Ta$_2$N in No. 162, Sn$_\text{i}$ migration by RPBE on r2SCAN geometries (remark: not checked against measurements) -> migration energy in the (001) plane 1.38 eV, barrier to long-range 3D migration 2.61 eV, dissolution energy of Sn at the rate-limiting saddle point (reference: bulk tin) 10.28 eV
zinc-blende Si$_{0.5}$Ge$_{0.5}$ in No. 216, Zn$_\text{i}$ migration, an ordered alloy, path: the lowest for long-range travel, charge +2 by HSE06 (remark: not checked against measurements) -> migration barrier 0.38 eV